| formula | space group | case | functional | remark | result |
|---|---|---|---|---|---|
| hybrid organosilica glass (SiCOH) with CH2 substituted for one in four bridging oxygens (simulation cell Si32C16O48H32) | - | reaction Si-O + HBr → Si-Br + H-O of one molecule with one Si-O bond, one site picked for a low-lying TS, d(Si–O) = 1.64 Å, ∠Si–O–Si = 135°, attacked Si bound to 3 O + 1 C, leaving O to 2 Si | r2SCAN+rVV10 | the glass is a bond-switching model | zero-point correction to the energy of the molecule beside the bond before it reacts (relative to the free gas and the empty glass) 0.05 eV; zero-point correction to the reaction energy (from the free gas and the empty glass) 0.13 eV |
| reaction Ru(chd)(CO)3(g) + 3 O3(g) → Ru(s) + C6H6(g) + 3 CO2(g) + H2(g) + 3 O2(g) | - | chd: 1,3-cyclohexadiene | r2SCAN+rVV10//rev-vdW-DF2 | this method missed its lab check, putting depositions too far uphill | electronic reaction energy -12.21 eV; reaction free energy with each gas at 1 bar (200 °C) -14.77 eV; reaction free energy with each gas at 1 bar (300 °C) -15.27 eV; reaction free energy with each gas at 1 bar (400 °C) -15.76 eV |
| one Bi atom on a free-standing trigonal-prismatic (1H) MoSe2 monolayer missing one Se atom from its upper face | - | adsorbed state reached from the upper face, periodic substrate layer of 80 atoms | r2SCAN+rVV10 | - | highest filled level relative to the vacuum (on the atom's side) -5.37 eV; lowest empty level relative to the vacuum (on the atom's side) -5.08 eV |
| gas-phase dissociative ionization e⁻ + NEtMe → C2H5⁺ + NMe + 2 e⁻ | - | parent molecule: ethylmethylaminyl radical | CCSD(T)//ωB97X-D3(BJ) | not checked against measurements | thermochemical threshold energy at 0 K 11.17 eV |
| Si2CN4 | No. 41 | N-site Cl (Cl_N), lattice site of multiplicity 8 and Wyckoff letter b, bonded to 1 C, bond lengths averaging 1.21 Å | r2SCAN with HSE06 band edges | a further charge may be stable | highest stable charge 2 e; lowest stable charge 0.00 e |
| a-SiO2 (4.1 OH/nm²) | - | reaction C5H9O2* + H* → tBuCOOH at a full inhibitor layer of pivalic acid (bound by tBuCOOH + OH* → C5H9O2* + H2O; 2.8 per nm²), 1.45 nm² of surface per supercell | transition-state theory on HSE06-D3(BJ)//r2SCAN+rVV10 | r2SCAN+rVV10 missed its lab check on layers' densities and losses; an approximate top, which may be no true saddle; an unconfirmed saddle; one patch of a glass that a learned potential made; the saddle covers only part of the step; the slab has a lower form; with estimated vibrations | Arrhenius activation energy of the forward reaction (250 °C) 1.20 eV; log10 of the rate constant of the forward reaction in s⁻¹ (250 °C) 1.6; log10 of the reverse rate constant in s⁻¹ (250 °C) 11.5 |
| amorphous Ga2O3 | - | O atom (bonded to 3 Ga at 1.83 to 2.07 Å), defect-free, quenched sample 3 | HSE06 on r2SCAN geometries | such values missed their lab check; a learned potential made the glass | quadrupole coupling C_Q of ¹⁷O 4.39 MHz |
| gaseous ZnEt(NCO) | - | name: ethyl(isocyanato)zinc | ωB97X-D3(BJ) | - | Hirshfeld charge on the Zn atom 0.60 e; Hirshfeld charge on the ethyl ligand -0.18 e; Hirshfeld charge on the isocyanato ligand -0.42 e |
| chlorine substituting for oxygen in amorphous InGaZnO4 | - | fourfold-coordinated O site, originally 1.97 Å from Zn, 2.01 Å from Ga, 2.11 and 2.54 Å from two In | HSE06 (relaxed in HSE06) | a learned potential made the glass; not checked against measurements; one site in one model; includes a lasting rearrangement of the glass | transition level below conduction band (+1/-1) -0.76 eV |
| WI on the (110) surface of tungsten | - | - | r2SCAN+rVV10//rev-vdW-DF2 | the same calculation in rev-vdW-DF2 missed its lab check; a pose with a barely broken bond is lower; some starts fell apart, so it may be short-lived | formation energy (against W(s), HI(g) and H2(g)) -0.85 eV |
| Si-terminated NbSi2(10-12) with one Nb atom 3.3 Å below the surface replaced by B | - | structural relaxation displaces boron from the site | rev-vdW-DF2 | this method missed its lab check on pure metals; metastable, as the impurity lies lower away from the site | substitution energy (B taken from gaseous BH3 minus 3/2 H2, Nb returned to solid Nb) 2.82 eV |
| hexagonal BaTiS3 | No. 194 | relaxed using the r2SCAN functional | r2SCAN + spin-orbit coupling | its Fermi surface is small, so slight doping could change this greatly; it has a gap, or nearly one, in some functional, so may be no metal | ballistic conductance per area (across the (0001) plane) 0.0160 ×10¹⁵ S/m²; ballistic conductance per area (across the (10-10) plane) 0.0142 ×10¹⁵ S/m²; ballistic conductance per area (across the (11-20) plane) 0.0144 ×10¹⁵ S/m²; ballistic conductance per area (across the (10-11) plane) 0.0146 ×10¹⁵ S/m² |
| gaseous Zn(dmae)2 | - | name: bis(2-dimethylaminoethoxo)zinc | B2GP-PLYP-D3(BJ)//ωB97X-D3(BJ) | not checked against measurements; the ion is at best metastable | anion vertical detachment energy 0.60 eV |
| Cu | Fm-3m | Cl-N pair (Cl on Cu's site and interstitial N), 108-site supercell, 3.84 Å apart, sharing 1 host neighbour, N beside 6 Cu | PBEsol on rescaled r2SCAN geometries | not checked against measurements | binding energy (positive if they attract) 0.001 eV |
| gaseous ReF2 | - | name: rhenium difluoride | binary-encounter-Bethe (BEB) theory on Hartree-Fock orbitals with an ωB97M-V threshold | not checked against measurements; Hartree-Fock's electronic state may differ from DFT's | total electron-impact ionization cross section at 10 eV 0.00790 Å²; total electron-impact ionization cross section at 12 eV 0.171 Å²; total electron-impact ionization cross section at 15 eV 0.601 Å²; total electron-impact ionization cross section at 20 eV 1.80 Å²; total electron-impact ionization cross section at 30 eV 3.86 Å²; total electron-impact ionization cross section at 50 eV 5.74 Å² |
| NbCl4 + SiCl4 abstraction channel of the gas-phase NbCl5 + SiCl3 reaction | - | - | ωB97X-D3(BJ) | - | Nb-Cl distance (reacting bond in the first reactant) 2.30 Å; Nb-Cl Mayer bond order (reacting bond in the first reactant) 1.13; Hirshfeld charge on the Nb in the first reactant 0.74 e |
| a free-standing (001) film of 6 cation layers cut from anatase (I41/amd) TiO2 | - | 2×2 cell, with 3 × (O replaced by NH) on each face per 57 Å² cell | one-shot HSE06 on r2SCAN+rVV10 orbitals and geometries | not checked against measurements; sensitive to the arrangement of H; one-shot gaps come out too wide in this compound; the k-mesh can miss a band edge | electron affinity (from the bulk band edge, mean of both faces) 3.44 eV |
| 1L-WSSe on 1L-WSe2 (AbA/CaC, Se-W-S bottom to top) | - | atomic planes listed from the bottom, A/B/C for anions, layers strained to share one in-plane unit cell | optB86b-vdW | not checked against measurements | valence band maximum relative to the vacuum above -5.830 eV; conduction band minimum relative to the vacuum above -4.455 eV |
| the gas-phase reaction MoOI3 → MoI3 + O | - | - | PBE0-D3(BJ) | not checked against measurements | reaction enthalpy at 298 K 578.1 kJ/mol; reaction entropy at 298 K and 1 bar 132 J/(mol K) |
| 4H-SiC | - | missing C atom (v_C), 4H polytype, charge -1, spin 1/2, on the quasi-cubic site of C, about Cs symmetry, nucleus: Si with 3 C at 1.95 to 2.07 Å and 1 Si at 2.55 Å, 2.77 Å from the atom with the most spin | DD-PBE0 on HSE06 geometries | rough, as it's sensitive to the k-mesh; the isotropic part lacks core polarization | isotropic ²⁹Si hyperfine coupling a 13.0 MHz; axial ²⁹Si hyperfine coupling b (A∥ = a + 2b) -3.50 MHz |
| TiN | No. 225 | freestanding [110]-oriented nanowire, 0.75 nm in diameter,, 14-atom Ti7N7 repeat unit, axial transport at 300 K, atomic-sphere projection | r²SCAN | magnetic here, unlike the bulk, perhaps spuriously | share of the ballistic conductance (on the undercoordinated atoms) 75.0 % |
| Ga_i in a-C:H with 36 at.% H | - | q = 0, ensemble mean over amorphous models, lowest-energy site in each | DD-PBE0 on r2SCAN geometries | not checked against measurements; the glass is a bond-switching model; charge or spin leaves the guest in some cells; the glass settled further in some cells | solution energy (against a free Ga atom) -0.55 eV |
| amorphous multicomponent oxide with In, Ga and Zn cations in a mole ratio of 1:2:1 | - | O atom (bonded to 2 Ga and 1 Zn; 2.52 Å from the defect) at interstitial H (charge -1; as H on metal; nearest metals Ga at 1.6 Å, Zn at 2.1 Å, Ga at 2.7 Å, Ga at 3.1 Å and Ga at 3.2 Å) | HSE06 on r2SCAN geometries | such values missed their lab check; a learned potential made the glass; usually not the lowest form at this charge; includes a lasting rearrangement of the glass | quadrupole coupling C_Q of ¹⁷O 5.26 MHz |
| Y2O3(111) (bixbyite, Ia-3, fluorinated surface, 3.1 F/nm²) | - | top Y atom (originally bonded to 3 O and 3 F) carrying 3 CH3 (the surface has 3 F fewer), periodic surface cell, 1.94 nm² in area | r2SCAN+rVV10 | a state may be metastable | Bader charge of the Y atom 2.15 e; total Bader charge of the ligands -2.25 e; outward displacement of the Y atom 0.03 Å; length of the Y atom's shortest bond to the surface 2.18 Å; number of the Y atom's remaining bonds to the surface 3 |
| freestanding (100)-oriented rutile SnO2 (P42/mnm) film 6 cation layers thick | - | (2×1) surface cell of 30 Å², 2 NH3 adsorbed per side | r2SCAN+rVV10 | not checked against measurements | mean cation Bader charge in cation layer 1 (counted from the surface, mean of both faces) 2.52 e; mean cation Bader charge in cation layer 2 (counted from the surface, mean of both faces) 2.60 e; mean cation Bader charge in cation layer 3 (counted from the surface, mean of both faces) 2.60 e |
| Si0.5Ge0.5(100) with coadsorbed OH (on every dimer Si) and H (on every dimer Ge) in an alternating-side pattern along the row | - | etch step (*Ge)(*GeH)(*Si)Si(OH) + HF(g) + H2O(g) → (*Ge)(*GeH)(*Si)SiF + H2O(g) + H2O(g) (HF replacing OH, with H2O as the proton's relay), attack on the 1.66 Å bond of Si, initial distances to O, Si, Ge and Ge of 1.66, 2.36, 2.40 and 2.47 Å respectively, 1.22 nm² slab cell | r2SCAN+rVV10 | this method missed its lab check on barriers; one random arrangement of the alloy; the saddle covers only part of the step | activation barrier (from the adsorbed state) 0.47 eV; transition-state energy (relative to the separated reactants) -0.87 eV; reverse barrier (from the adsorbed products) 0.38 eV; overall barrier (largest rise from any state to a later one, desorption included) 0.94 eV |
| reaction SCl3⁺(g) → SCl2⁺(g) + Cl(g) | - | - | ωB97M-V//ωB97X-D3(BJ) | not checked against measurements | dissociation energy at 0 K 2.23 eV |
| Al5Mo | No. 167 | off-center Cl_Mo | r2SCAN + defect scattering theory | not checked against measurements | residual resistivity in the dilute limit (averaged over directions) 68.0 μΩ cm per at.%; residual resistivity in the dilute limit (along a) 72.3 μΩ cm per at.%; residual resistivity in the dilute limit (along c) 59.2 μΩ cm per at.% |
| gas-phase dissociation Hf(vinyl)Cl3 → Hf(vinyl)Cl2 + Cl | - | - | B2GP-PLYP-D3(BJ)//ωB97X-D3(BJ) | not checked against measurements | bond dissociation energy at 0 K 5.31 eV |
| TiO2 in the rutile structure with Ti partially replaced by Sc and Ta (4 and 4, respectively, in 8 formula units) | - | most stable configuration found, fully relaxed, P-421m symmetry, ideal rutile axes, a ≤ b | LDA | not checked against measurements | lattice constant a 4.709 Å; lattice constant b 4.709 Å; lattice constant c 3.113 Å; volume per formula unit 34.51 Å³ |
| an O vacancy near the interface of amorphous Al2O3 on amorphous In3GaZn2O8 | - | 0.4 Å into the amorphous Al2O3 from interface 2 | TASK | one site in one model; one charge is only metastable; a nearby site is lower; a lower state of another sort isn't counted; includes a wider rearrangement of the stack; a lower structure may be missing; the same calculation in HSE06 missed its lab check | transition level above valence band of amorphous In3GaZn2O8 (+2/+1) 2.53 eV |
| monoclinic HfO2 | No. 14 | Hf-site Sr (Sr_Hf), net spin moment: 0 μB for charge 0, 1 μB for charge -1, metastable defect configuration for charge 0 | DD-r2SCAN | one charge is never the lowest (negative U) | mass-weighted displacement ΔQ between the charge states (0/-1) 5.08 amu^½ Å; largest displacement of an atom between the charge states (0/-1) 0.55 Å |